r2SCAN+U gives Cu4Co2O5 in #7 a largest site-resolved magnetic moment of 2.75 μ_B, a μ_0M of 0.01 T, an abs(P(E_F)) of 58 % and an E(lowest non-FM order) − E(FM) of -113 meV per magnetic atom.

GGA-PBEsol gives Fe2Co5Ga in #123 a D_calc of 9.01 g/cm³, a decomposition energy (negative if stable) of 46 meV/atom and a DOS(E_F) of 0.93 per eV per atom.

r2SCAN+rVV10 predicts that In2GeSe2 in #156 has a net magnetic moment μ of 0.0 μ_B/atom.

r²SCAN predicts that Ti4Fe3RuRh3Sn4 in P-43m has a largest site-resolved magnetic moment of 2.42 μ_B, a μ_0M of 0.07 T, an abs(P(E_F)) of 8 % and an E(lowest non-FM order) − E(FM) of -96 meV per magnetic atom.